Computed values

We ran vdW-DF-cx on KLaSn2O6 (P4/mmm) (+2.4% uniaxial strain along [100], other dimensions held) and found that its E_strain is 6.691 meV atom⁻¹ and its σ_uniaxial (tensile > 0) is 6.248 GPa. We ran r2SCAN on C₃Ge₇Si₄ (R3m) (+1.6% biaxial strain in the (0001) plane) and found that its volume is 17.7 Å³ per atom. When MgCd2ZnTe4 (R3m) (-0.75% biaxial strain in the (0001) plane) is calculated with r2SCAN, the harmonic mean of the directional hole effective masses is 0.306 m_e, the E_strain is 1.005 meV atom⁻¹ and the mean in-plane stress σ∥ (positive = tensile) is -0.571 GPa. We ran HSE06+D3 on CO2 (P42/mnm) (at 4 GPa) and found that its calculated bandgap energy is 8.51 eV. We ran r2SCANh on F₂Ge₆H₁₈N₂Pd (C2/m) and found that its calculated smallest direct gap is 3.738 eV. We ran GAM on Bi₂CN₂O₂ (P6₃/mmc) and found that its calculated smallest direct gap is 2.257 eV. We ran vdW-DF-cx on HfO₂Se₂Zr (Pmm2) and found that its volume is 19.7 Å³ per atom. We ran rVV10 on C₁₁H₁₅AuCl₂N₂O₂ (P1) (remark: doubtful: the cell isn't fully relaxed) and found that its electron band mass is 4.42 m_e. We ran vdW-DF on AgAu₂Ba₄CuO₈ (I4/mmm) (at 5 GPa) (remark: doubtful: the average over energy may be far from the value at the Fermi level itself, and can even change the other way) and found that its near-Fermi-level density of states (DOS, window half-width ≈ 0.4 eV) is 0.639 states/eV per atom. We ran MS-B86bl on TiV₂NbO₈ (titanium vanadium niobium oxide) (P2/m) (at 2.5 GPa) and found that its near-Fermi-level density of states (DOS, window half-width ≈ 0.4 eV) is 0.304 states/eV per atom, its near-EF spin polarization is 96.24 % and its largest atomic spin magnetic moment is 1.433 Bohr magnetons. When C₈H₁₆N₂O₈S₂ (P1̄) is calculated with HISS, the electron band mass is 3.79 m_e. We ran r2SCAN on Bi₂OPb₅Se (P4/mmm) (on the lattice of Ba5Bi2OSe) and found that its near-Fermi-level density of states (DOS, window half-width ≈ 0.2 eV) is 0.162 states/eV per atom. We ran PBEsol on intermetallic Mg₂Pd₂Ga₃ (C2/m) and found that its formation enthalpy is -0.55 eV/atom. We ran PBEsol on Mg4Cd3Se5Te2 (R3m) and found that its formation enthalpy is -0.80 eV/atom. We ran PBEsol on WMo₂CrC₄ (tungsten molybdenum chromium carbide) (Pmm2) (Pmm2 order with 67% unlike pairs) and found that its near-Fermi-level density of states (DOS, window half-width ≈ 0.4 eV) is 0.254 states/eV per atom and its relative energy vs. the Pmm2 ordering with 44% heteroatomic pairs is 6.163 meV atom⁻¹. When LuTaS₄ (lutetium tantalum sulfide) (P2/m) is calculated with r2SCAN+D3(BJ), the mass per unit volume is 6.048 g/cc, the mean nearest-neighbour (NN) spacing is 2.476 angstrom, the a-axis lattice constant is 5.779 angstrom, the b-axis lattice constant is 3.604 angstrom, the lattice constant c is 6.384 angstrom and the conventional unit cell angle β is 90.46 deg.